We ran r²SCAN on the Hf3O(11-23) surface (R-3c) and found that its WF is 3.9 eV.
When the MgV2Pd2(103) surface (I4/mmm) is calculated with GGA-PBEsol, the WF is 4.1 eV.
When the Mn5PdPt4(101) surface (P4/m) is calculated with r²SCAN, the WF is 4.3 eV.
We ran r²SCAN on the (211) surface of FeRu (Pm-3m) and found that its WF is 4.4 eV.
We ran r²SCAN on the (110) surface of NiO2 (P42/mnm) and found that its WF is 7.3 eV.
We ran r²SCAN on the (11-26) surface of TiCo2Be (R-3m) and found that its WF is 4.2 eV.
When the LiV7As8(421) surface (C2/m) is calculated with r²SCAN, the WF is 4.6 eV.
We ran r²SCAN on the TiW2Fe(110) surface (Fm-3m) and found that its WF is 4.7 eV.
When the Hf5MnSb2(100) surface (I4/mcm) is calculated with r²SCAN, the WF is 4.2 eV.
When the (102) surface of Zr2SnO2 (I4/mmm) is calculated with r²SCAN, the WF is 3.7 eV.
We ran r²SCAN on the (110) surface of W2MoSi3 (P4/nmm) and found that its WF is 4.5 eV.
We ran GGA-PBEsol on the FeNi2Ge3(031) surface (Pnma) and found that its WF is 4.5 eV.
We ran r²SCAN on the (110) surface of MgCoNi (Imma) and found that its WF is 4.1 eV.
We ran r²SCAN on the LiIn3(100) surface (Pnma) and found that its WF is 3.7 eV.
When the Co9B(021) surface (Cmcm) is calculated with r²SCAN, the WF is 4.2 eV.
We ran r²SCAN on the Ba2Sr3Si7(30-32) surface (P-62m) and found that its WF is 2.9 eV.